DFT results

Q: What does MACE-MPA-0 (machine-learned potential) give for Ni3Cu7(010) surface in C2/m (film thickness 7.1 Å)?
A: The specific surface energy is 1.66 J m⁻².

Task: estimate the PBEsol result for HfIrGe(11-20) surface in P6_3mc (film thickness 10.6 Å) (remark: doubtful: the cells may differ in a second way, such as a distortion that only some of them made, so their differences needn't come from the stated change).
Answer: specific surface energy 1.56 J m⁻²